{"compound": "α-cristobalite SiO2(101) with 4.9 Q³ silanols/nm²", "system": "surface O atom (bonded to H and Si, and to Hf of the adsorbate; donating an H bond to O; level with the adsorbate-free surface's top heavy atom) beside intact adsorbed HfI4, coverage 0.61 per nm²", "method": "r²SCAN ΔSCF on r²SCAN+rVV10 geometries", "remark": "its lab check passed, but had no case like this", "EB(O 1s) (adsorbate-free surface E_vac = 0, calibrated to one experimental line) [eV]": 539.12, "XPS chemical shift of O 1s from the substrate component [eV]": 1.15, "O 1s BE shift from the substrate line (initial-state part only) [eV]": 1.40, "screening component of the substrate-referenced oxygen 1s binding-energy shift [eV]": -0.25}